Simulation summary

With TM, we obtain for tungstic oxide (P-42_1m) (-1.5% biaxial strain in the (100) plane) (remark: doubtful: the cells may differ in a second way, such as a distortion that only some of them made, so their differences needn't come from the stated change) an energy difference ΔE with respect to the unstrained lattice of -3.412 meV/atom.
With MACE-MPA-0 (machine-learned potential), we obtain for Sc3CoAl3SiGe (P-6) a formation energy per atom of -0.74 eV per atom.
Calculations on bismuthinite (bismuth trisulfide) (Pnma) with rVV10 yield a formation energy per atom of -0.51 eV per atom. In the lab, it shows a formation enthalpy of -34.2 kcal/mol (298 K).
Calculations on ZrNbCGa (P-3m1) with DFT-r2SCAN yield a formation energy per atom of -0.74 eV per atom.